First-principles data

- AlMe2(OiPr) adsorbed on fluorinated rutile SnO2(110), with 4.7 terminal F and 4.7 bridging F per nm², not dissociated, surface concentration 0.78E14 cm-2: r2SCAN+rVV10 (remark: the gap nearly closes, so it's sensitive to the cell and method; at best metastable, as a reacted form is lower in r2SCAN+rVV10) surface preparation energy (distortion to the adsorption geometry) 1.55 eV, energy cost of distorting the adsorbate from its free geometry to its adsorbed geometry 1.03 eV, interaction term of the adsorption energy, with adsorbate and surface in their deformed geometries -4.39 eV, nonlocal correlation contribution to the adsorption energy (dispersion) -0.58 eV
- bare bixbyite In₂O₃(111) slab, etch step *OH + *OH → *O + H2O(g) (H2O forming from OH and a neighbouring OH; once the site has reacted with 2 HCl), supercell cross-section 1.78 nm²: r2SCAN+rVV10 (remark: not checked against measurements; the initial surface may have a lower form) activation energy Ea 1.52 eV
- gas-phase dissociation CoF(iPr-amd)⁻ → CoF + iPr-amd⁻, iPr-amd: N,N'-diisopropylacetamidinato: ωB97M-V//ωB97X-D3(BJ) (remark: not checked against measurements; a ground state's spin is unsure; spin-contaminated) dissociation energy (T = 0 K) 2.87 eV
- excess Nb atom in non-crystalline TiB₂, starting positions at the largest voids, after relaxation, mean over sites: RPBE on r2SCAN geometries (remark: the same calculation in r2SCAN missed its lab check; a learned potential made the glass; the glass settled further at some sites; single hops understate the barrier to diffusion) lowest single-hop migration barrier 2.61 eV